Task: estimate the DFT (LDA) result for Na2AsF5 (No. 107) (remark: without LO-TO splitting).
Answer: top zone-centre optical mode 655 cm-1

Q: What does MACE-MPA-0 (machine-learned potential) give for Ca2CoNiIn4 (No. 38) (lattice parameters set to Ca2NiAuIn4 values) (remark: without LO-TO splitting)?
A: The top zone-centre optical mode is 153 cm-1.

Task: estimate the DFT-r2SCAN result for MgWSe4 (P2/c) (remark: without LO-TO splitting).
Answer: top zone-centre optical mode 274 cm-1

Q: What does DFT-PBEsol give for AgBiOTe (No. 67) (under 1.5 GPa) (remark: without LO-TO splitting)?
A: The top zone-centre optical mode is 379 cm-1.

Task: estimate the DFT-PBEsol result for WHfO4 (No. 44) (lattice parameters set to WTiO4 values) (remark: without LO-TO splitting).
Answer: top zone-centre optical mode 1009 cm-1

Q: What does DFT-PBEsol give for PbZn2SeTe2 (No. 8) (lattice parameters set to PbCd2SeTe2 values) (remark: without LO-TO splitting)?
A: The top zone-centre optical mode is 183 cm-1.

Task: estimate the HSE06+D3(BJ) result for Sn3SeS5 (P3m1) (+1.5% biaxial strain in the (0001) plane) (remark: without LO-TO splitting).
Answer: top zone-centre optical mode 360 cm-1

Task: estimate the DFT-PBEsol result for ordered Mg0.5Cd0.5Se0.5S0.5 (No. 1) (remark: without LO-TO splitting).
Answer: top zone-centre optical mode 351 cm-1

Task: estimate the DFT-PBEsol result for NaCuGaBO4 (No. 82) (remark: without LO-TO splitting).
Answer: top zone-centre optical mode 875 cm-1

Task: estimate the MACE-MPA-0 (machine-learned potential) result for MgAg6Al (No. 187) (remark: without LO-TO splitting).
Answer: top zone-centre optical mode 210 cm-1

Q: What does DFT-PBEsol give for ordered CdS0.8Te0.2 (No. 156) (remark: without LO-TO splitting)?
A: The top zone-centre optical mode is 291 cm-1.

Q: What does DFT-PBEsol give for LiBeP (R-3m) (remark: without LO-TO splitting)?
A: The top zone-centre optical mode is 539 cm-1.

Task: estimate the PET-OMAD-S (machine-learned potential) result for BSi2P (I-42d) (remark: without LO-TO splitting).
Answer: top zone-centre optical mode 765 cm-1

Task: estimate the DFT-r2SCAN result for CrNi4 (No. 87) (lattice parameters set to MoNi4 values) (remark: without LO-TO splitting).
Answer: top zone-centre optical mode 246 cm-1

Q: What does MACE-MPA-0 (machine-learned potential) give for Ru4NiPdAl4 (No. 38) (-1.5% [001] uniaxial strain, lateral dimensions fixed) (remark: without LO-TO splitting)?
A: The top zone-centre optical mode is 319 cm-1.

Task: estimate the PET-OMat-S (machine-learned potential) result for Cd3Zn3S2Se4 (No. 156) (remark: without LO-TO splitting).
Answer: top zone-centre optical mode 285 cm-1